Task: estimate the r2SCAN meta-GGA result for an In atom (bonded to 5 O; 2.51 Å from the defect) at an O vacancy (charge +2; the missing O was bonded to 3 In; nearest metals In at 2.3 Å, In at 2.5 Å, In at 3.0 Å, In at 3.6 Å and In at 3.7 Å) in amorphous InZnO_x (In/Zn = 5/1) (remark: such values missed their lab check, which had only other elements; a learned potential made the glass; includes a lasting rearrangement of the glass).
Answer: ¹¹⁵In quadrupolar coupling constant C_Q 303 MHz and quadrupolar asymmetry 0.37

Q: What does HSE06 on r2SCAN geometries give for an In atom (bonded to 5 O; 3.69 Å from the defect) at an O vacancy holding two H (charge +2; as one H on metal and a hydroxyl; the missing O was bonded to 3 In and 1 Ga; nearest metals In at 2.1 Å, In at 2.2 Å, Ga at 2.4 Å, In at 2.4 Å and Ga at 3.7 Å) in amorphous In-Ga-Zn oxide (In:Ga:Zn = 3:2:1) (remark: such values missed their lab check, which had only other elements; a learned potential made the glass)?
A: The ¹¹⁵In quadrupolar coupling constant C_Q is 332 MHz.

Task: estimate the LAK on r2SCAN geometries result for an In atom (bonded to 6 O; 3.21 Å from the defect) at interstitial H (charge -1; as H on metal; nearest metals In at 1.9 Å, In at 2.0 Å, Zn at 2.9 Å, In at 3.1 Å and In at 3.1 Å) in amorphous InZnO_x (In/Zn = 2/1) (remark: such values missed their lab check, which had only other elements; a learned potential made the glass; usually not the lowest form at this charge).
Answer: ¹¹⁵In quadrupolar coupling constant C_Q -282 MHz

Q: What does HSE06 on r2SCAN geometries give for an In atom (bonded to 6 O; 3.79 Å from the defect) at interstitial H (charge -1; as a hydroxyl; nearest metals In at 2.6 Å, Zn at 2.7 Å, In at 2.7 Å, Zn at 2.9 Å and Zn at 2.9 Å) in amorphous InZnO_x (In/Zn = 1/3) (remark: such values missed their lab check, which had only other elements; a learned potential made the glass; it may ionize in a larger cell; metals trap two of the electrons, and in HSE06 such forms are almost never as stable as charge +1; includes a lasting rearrangement of the glass)?
A: The ¹¹⁵In quadrupolar coupling constant C_Q is 249 MHz.

Q: What does r2SCAN with semicore states give for an In atom (bonded to 6 O at 2.12 to 2.33 Å) in amorphous In2O3 (defect-free, quenched sample 7) (remark: such values missed their lab check, which had only other elements; a learned potential made the glass)?
A: The ¹¹⁵In quadrupolar coupling constant C_Q is -253 MHz.

Q: What does LAK on r2SCAN geometries give for an In atom (with a share of the trapped electrons; neighbours O at 2.04, 2.29, 2.41 and 2.55 Å; nearest metal In at 2.98 Å; 2.51 Å from the defect) at interstitial H (charge -1; as a hydroxyl; nearest metals In at 2.5 Å, In at 2.6 Å, In at 2.7 Å, In at 2.7 Å and In at 3.0 Å) in amorphous oxide with a metal composition of In:Ga:Zn = 10:1:1 (remark: such values missed their lab check, which had only other elements; a learned potential made the glass; it may ionize in a larger cell; metals trap two of the electrons, and in HSE06 such forms are almost never as stable as charge +1; includes a lasting rearrangement of the glass)?
A: The ¹¹⁵In quadrupolar coupling constant C_Q is -530 MHz and the quadrupolar asymmetry is 0.20.

Q: What does r2SCAN meta-GGA give for an In atom (bonded to 5 O; 2.92 Å from the defect) at an O vacancy holding two H (charge +2; as one H on metal and a hydroxyl; the missing O was bonded to 3 In and 1 Ga; nearest metals In at 2.1 Å, Ga at 2.2 Å, In at 2.2 Å, In at 2.5 Å and In at 3.4 Å) in amorphous InGaO_x (In/Ga = 3/1) (remark: such values missed their lab check, which had only other elements; a learned potential made the glass)?
A: The ¹¹⁵In quadrupolar coupling constant C_Q is 200 MHz and the quadrupolar asymmetry is 0.78.

Task: estimate the HSE06 on r2SCAN geometries result for an In atom (bonded to 5 O; 3.43 Å from the defect) at an O vacancy (charge +2; the missing O was bonded to 1 In and 2 Ga; nearest metals Ga at 1.9 Å, Ga at 2.1 Å, In at 2.4 Å, In at 3.4 Å and In at 3.6 Å) in amorphous InGaO_x (In/Ga = 1/1) (remark: such values missed their lab check, which had only other elements; a learned potential made the glass).
Answer: ¹¹⁵In quadrupolar coupling constant C_Q -188 MHz